According to DFT-LDA, trigonal Mo4VS4Se6 (space group #156) (on the lattice of VSn4S4Se6) has a magnetic moment per atom of 0.12 Bohr magnetons per atom.